Computed values

- SrCaSn₂TeS₃ (Pm, #6): vdW-DF2 CBM effective mass 0.39 m_0
- TaOI₃ (C2/m, #12): r²SCAN+D3(BJ)-ATM (remark: doubtful: it includes the strain energy of another functional's geometry) formation enthalpy -1.47 eV per atom